Simulation summary

formula & space group & method & remark & result \\
\hline
ordered Y$_2$Sn$_{0.75}$Ge$_{0.25}$Te & R$\bar{3}$m, #166 & r2SCAN+rVV10 & - & sunlight absorbed by an opaque piece 60 %; daylight through a 10 nm film 39 %; width of hyperbolic range 0.00 eV; mean interband ε2 from 800 to 2500 nm 14 \\
LiNdGeO$_4$ & Pbcn, #60 & DFT-r2SCAN & - & shear modulus 69.1 GPa; Young's modulus 178 GPa; Poisson ratio 0.28; density 5.80 g/cm³; hydrostatic bulk modulus 136 GPa; universal anisotropy index 0.10 \\
Sc$_2$ZnSb & Amm2, #38 & DFT-r2SCAN & - & permittivity at 633 nm (ε1) 6.4; permittivity at 633 nm (ε2) 12 \\
Ruddlesden–Popper Ho$_2$Ti$_2$O$_5$S$_2$ & - & DFT-HSE06 & 4f levels left out & calculated band gap 1.84 eV \\
ordered Ba$_{0.5}$Sr$_{0.5}$RhSi & P4mm, #99 & r2SCAN+rVV10 & - & bulk modulus 39 GPa \\
Rb$_5$AuOBr$_2$ & Cmcm, #63 & r2SCAN+rVV10 & - & field gradient Vzz (O) -0.75 ×10²¹ V/m²; field gradient's asymmetry (O) 0.69; quadrupole coupling size (O) 0.466 MHz; highest NQR line (O) 0.130 MHz; field gradient Vzz (Br) -2.77 ×10²¹ V/m²; field gradient's asymmetry (Br) 0.89 \\
PrTe2Se & Cmcm, No. 63 & r2SCAN+rVV10 & - & states at the Fermi level per eV per atom of its element (Pr 5d) 0.025; states at the Fermi level per eV per atom of its element (Te 5s) 0.025; states at the Fermi level per eV per atom of its element (Te 5p) 0.26; states at the Fermi level per eV per atom of its element (Se 4p) 0.023 \\
LaGd(PO4)2 & I-4m2 & DFT-r2SCAN & - & nearest neighbours (P–O) 1.54 Å; nearest neighbours (Gd–O) 2.40 Å; nearest neighbours (La–O) 2.43 Å \\
Sc$_2$SbSe & Pmmn, #59 & DFT-r2SCAN & - & colour CIELAB (L*) 67; colour CIELAB (a*) -1; colour CIELAB (b*) -2; colour CIELAB (C*) 2 \\
FeIr$_2$ & P$\bar{3}$m1, #164 & DFT-r2SCAN & - & interband ε2 (3 eV) 20; interband ε2 (5 eV) 7.0 \\
La$_2$Cu$_2$O$_5$ & Ima2, #46 & DFT-HSE06 & - & calculated least direct gap 2.15 eV \\
Ta$_4$GaGeC$_2$ & P$\bar{6}$m2, #187 & DFT-r2SCAN & - & bulk modulus 215 GPa \\